crystal, space group, system, experiment, method, result
Cs3 F7 Ge1, "P4/mbm, #127", "Ga_Ge, 1 in 4", -, HISS, calculated largest eigenvalue gap in the neighborhood of the Fermi level 7.994 eV; calculated E_gap (HOMO-LUMO) 0.000 eV; net μ_spin per cell 1 Bohr magnetons; maximum spin magnetic moment on a single atom 0.238 Bohr magnetons
C40 chromium disilicide, "P6₂22, #180", "Pb_Si, 1 in 18", "undoped CrSi2 (C40, P6222): band gap = 0.35 eV (thermal gap, resistivity and Hall effect)", HSE06, calculated largest eigenvalue gap in the neighborhood of the Fermi level 1.226 eV; calculated E_gap (HOMO-LUMO) 1.226 eV